DFT results

| Crystal | Symmetry | Method | Remark | Energy of formation [eV/atom] |
|---|---|---|---|---|
| InGa3P2Sb2 | P-4m2 | DFT-LDA | - | -0.17 |
| yttrium palladium germanide (YPdGe2) | R-3m | HSE | doubtful: it includes the strain energy of another functional's geometry | -0.83 |
| Cu4GaAl3 | P4/mmm | GGA-PBEsol | - | -0.13 |
| ZrTiAu intermetallic | I4mm | PET-OMat-S (machine-learned potential) | - | -0.41 |
| TaNbCo2SiGe | I-4 | r²SCAN | - | -0.57 |
| GaAl4BP6 | Cm | PET-MAD-S 1.6 (machine-learned potential) | - | -0.53 |
| Al3GaS4Te2 | Cm | r²SCAN | - | -0.87 |
| lanthanum ruthenium zinc germanide (La2Ru4ZnGe3) | P-4m2 | MS1 | doubtful: it includes the strain energy of another functional's geometry | -0.52 |
| Sb4Se4I3Cl | Cm | PET-OMat-S+D3(BJ) (machine-learned potential) | - | -0.50 |
| rubidium sodium platinum fluoride (RbNaPtF6) | P312 | HSE | - | -2.24 |
| Zr2Al intermetallic | I4/mcm | TM | - | -0.34 |
| Ni3Cu2Pt intermetallic | C2/m | RPA@PBEsol | doubtful: it includes the strain energy of another functional's geometry | -0.05 |
| Mg8Sr3Er intermetallic | P-4m2 | GGA-PBEsol | doubtful: the run may have ended in a false, metastable or unconverged electronic or spin state | -0.10 |
| Ti2NbAu | Fm-3m | GGA-PBEsol | - | -0.27 |
| ScIrCoGa intermetallic | F-43m | LAK | - | -0.60 |
| Mo5Ru3 intermetallic | Cmmm | optB88-vdW | - | 0.17 |
| W2OF8 | C2/m | r2SCAN+rVV10 | - | -2.65 |
| Ca3AgGa2 | P4/mmm | LAK | - | -0.37 |
| sodium silver antimonide (Na3Ag3Sb2) | R-3m | r²SCAN | - | -0.33 |
| AgCuCdSnSeS3 | P1 | r²SCAN | - | -0.48 |
| TiMo3C2P2 | P3m1 | optPBE-vdW | - | -0.47 |
| Sr2LaNbO6 | I4/m | r²SCAN | - | -3.25 |
| cesium yttrium indium bromide (CsYIn2Br6) | R3 | DFT-LDA | doubtful: it relaxed to a cell whose proportions differ from the given one's by over 8% | -1.67 |
| VMnRu2 intermetallic | P4/mmm | r²SCAN | - | -0.29 |
| Ag2SrCdCl6 | R3 | MACE-MPA-0 (machine-learned potential) | - | -1.34 |
| lithium yttrium fluoride (LiYF4) | P4/mmm | PET-MAD-S 1.6 (machine-learned potential) | - | -3.99 |
| CaHfNbIr2 intermetallic | I-4m2 | r2SCAN-L | - | -0.68 |
| Sn3AsO4F3 | R3 | HSE | doubtful: it includes the strain energy of another functional's geometry | -1.70 |
| Be3Hg5S6Se2 | P3m1 | GGA-PBEsol | - | -0.37 |
| Sc5TiW2Zn4 intermetallic | I4mm | HSE | - | -0.08 |
| La4Ni2Zn2BC | I4/mmm | HSE | - | -0.21 |
| Heusler MnCo2Sb | Fm-3m | SevenNet-l3i5 (machine-learned potential) | - | -0.15 |